B3LYP-D4/C-PCM with no outer waters predicts that Pt(C2H3N3)(H2O)3²⁺ (aq) (square planar, singlet, ligand bound by 1 ring N, protonated at ring N; ligand, in any protonation state: 1,2,4-triazole) has a bond distance from Pt to the endocyclic N atom of the ligand of 1.985 Å, a r_min(Pt–O_water) of 2.042 Å and a longest Pt–OH2 bond length of 2.076 Å.